Q: What does PBEsol+DMFT give for TiZnAl2 (I4/mmm)?
A: The maximum long-time d-shell magnetic moment in the paramagnetic phase is 0.353 Bohr magnetons, the maximum instantaneous local moment of a d shell is 1.727 Bohr magnetons and the m*/m_band is 1.236.

Q: What does SCAN give for Cd3MgTe4 (P3m1, #156) (remark: doubtful: it includes the strain energy of another functional's geometry)?
A: The ΔEf is -0.6 eV atom⁻¹.